C₁₀H₁₇ON (P1, #1) by r2SCAN+rVV10 -> N quadrupolar coupling magnitude 3.57 MHz, highest pure quadrupole resonance frequency of nitrogen 2.70 MHz
CuNb₂S₆ (C2/m, #12) by r2SCAN+rVV10 -> Nb quadrupolar coupling magnitude 43.0 MHz, highest pure quadrupole resonance frequency of niobium 6.83 MHz
Ti₂VCu (P4/mmm, #123) by r2SCAN meta-GGA -> V quadrupolar coupling magnitude 3.74 MHz, highest pure quadrupole resonance frequency of vanadium 0.802 MHz, Vzz(Cu) -2.58 ×10²¹ V/m², EFG asymmetry (Cu) 0.00, Cu quadrupolar coupling magnitude 13.7 MHz, highest pure quadrupole resonance frequency of copper 6.85 MHz
BaCaSn (P6₃mc, #186) by r2SCAN meta-GGA -> Ca quadrupolar coupling magnitude 2.98 MHz, highest pure quadrupole resonance frequency of calcium 0.639 MHz, Vzz(Sn) 8.76 ×10²¹ V/m², EFG asymmetry (Sn) 0.00
C₁₀H₁₁NO₃S (P-1, #2) by r2SCAN+rVV10 -> S quadrupolar coupling magnitude 5.24 MHz, highest pure quadrupole resonance frequency of sulfur 2.63 MHz
Na₂Hf(PO₄)₂ (P-3, #147) by r2SCAN meta-GGA -> Hf quadrupolar coupling magnitude 430 MHz, highest pure quadrupole resonance frequency of hafnium 92.2 MHz, Vzz(P) -3.25 ×10²¹ V/m², EFG asymmetry (P) 0.00
ZrGe (Pnma) by r2SCAN meta-GGA -> Ge quadrupolar coupling magnitude 32.5 MHz, highest pure quadrupole resonance frequency of germanium 5.26 MHz
ScIr2Zn (P4/mmm) by r2SCAN meta-GGA -> Zn quadrupolar coupling magnitude 1.24 MHz, highest pure quadrupole resonance frequency of zinc 0.373 MHz
Sc₂MnRu₃ (P6₃/mmc, #194) by r2SCAN meta-GGA -> Mn quadrupolar coupling magnitude 31.1 MHz, highest pure quadrupole resonance frequency of manganese 9.33 MHz, Vzz(Ru) 3.90 ×10²¹ V/m², EFG asymmetry (Ru) 0.33, Ru quadrupolar coupling magnitude 43.3 MHz, highest pure quadrupole resonance frequency of ruthenium 12.7 MHz
Ru2GaGe (P4/mmm) by r2SCAN meta-GGA -> Ga quadrupolar coupling magnitude 3.96 MHz, highest pure quadrupole resonance frequency of gallium 1.98 MHz, Vzz(Ge) -0.90 ×10²¹ V/m², EFG asymmetry (Ge) 0.00, Ge quadrupolar coupling magnitude 4.28 MHz, highest pure quadrupole resonance frequency of germanium 0.713 MHz
KTa₂Te₄ (C2/m, #12) by r2SCAN+rVV10 -> Ta quadrupolar coupling magnitude 969 MHz, highest pure quadrupole resonance frequency of tantalum 196 MHz
MgNiCu₂ (I4/mmm, #139) by r2SCAN meta-GGA -> Ni quadrupolar coupling magnitude 9.62 MHz, highest pure quadrupole resonance frequency of nickel 4.81 MHz, Vzz(Cu) 0.76 ×10²¹ V/m², EFG asymmetry (Cu) 0.00, Cu quadrupolar coupling magnitude 4.05 MHz, highest pure quadrupole resonance frequency of copper 2.02 MHz
Sr₂As (Pnnm, #58) by r2SCAN+rVV10 -> As quadrupolar coupling magnitude 27.9 MHz, highest pure quadrupole resonance frequency of arsenic 14.9 MHz
Sc4MgIr2Ga (R-3m) by r2SCAN meta-GGA -> Ga quadrupolar coupling magnitude 3.48 MHz, highest pure quadrupole resonance frequency of gallium 1.74 MHz
K₂NaVI₆ (R-3, #148) by r2SCAN+U+rVV10 -> Na quadrupolar coupling magnitude 0.370 MHz, highest pure quadrupole resonance frequency of sodium 0.185 MHz, Vzz(V) 6.84 ×10²¹ V/m², EFG asymmetry (V) 0.00, V quadrupolar coupling magnitude 8.60 MHz, highest pure quadrupole resonance frequency of vanadium 1.84 MHz
Ta₈VGa₂ (C2/m, #12) by r2SCAN meta-GGA -> Ga quadrupolar coupling magnitude 4.13 MHz, highest pure quadrupole resonance frequency of gallium 2.19 MHz